At the HSE06 level, CaYCo2Al [Imm2, #44] (remark: doubtful: it relaxed to a cell whose proportions differ from the given one's by over 8%) shows a bulk modulus of 79 GPa.